{"compound": "Pt₅₆IrCo₁₅", "space_group": "Cm", "method": "r2SCAN meta-GGA", "magnetic moment [μB per atom]": 0.7}
{"compound": "Sn₂HgLi₂F₁₂", "space_group": "R3̄", "method": "r²SCAN+rVV10", "magnetic moment [μB per atom]": 0.0}
{"compound": "SrRh2P4", "space_group": "I4/mmm", "method": "r2SCAN meta-GGA", "magnetic moment [μB per atom]": 0.0}
{"compound": "Al₃Co", "space_group": "C2/m", "method": "r2SCAN meta-GGA", "magnetic moment [μB per atom]": 0.0}
{"compound": "sodium chromate (Na₂CrO₄)", "space_group": "R3̄", "method": "r²SCAN+U", "magnetic moment [μB per atom]": 0.0}
{"compound": "BeCu₂SiSeS₃", "space_group": "Pc", "method": "HSE06 hybrid DFT", "magnetic moment [μB per atom]": 0.0}
{"compound": "MgFeIr3Be", "space_group": "P3m1", "method": "r2SCAN meta-GGA", "magnetic moment [μB per atom]": 0.0}
{"compound": "Ru₈BeY₇Ca₈Sr₈O₄₈", "space_group": "P1", "method": "r2SCAN meta-GGA", "remark": "the magnetic order is undecided", "magnetic moment [μB per atom]": 0.0}